First-principles data

crystal	case	method	remark	result
aluminium nitride	Ag dopant on an Al site, total magnetization (μB): 2 for q = 0, 1 for q = -1	DFT-HSE06	such energies were too low in their lab check	vertical luminescence energy for conduction-band electron capture, initial defect charge 0 3.35 eV; vertical absorption energy for exciting an electron from the defect at charge -1 to the conduction band 4.37 eV; E_em for hole capture at q = -1 (vertical, if radiative) 1.22 eV; Franck-Condon photoionization energy for hole release from charge 0 2.24 eV
the aqueous equilibrium [Pt(C3H2O4)(H2O)2] + C3H2O4²⁻ ⇌ [Pt(C3H2O4)2]²⁻ + 2 H2O	ligand, in any protonation state: malonate	PBE0-D3(BJ)/SMD//B3LYP-D4 with no outer waters	the same calculation in ωB97M-V/SMD missed its lab check; the method's mean absolute error on like measurements is 10.0 log units; a structure keeps a stray imaginary mode	common logarithm of the equilibrium binding constant at 25 °C 18.4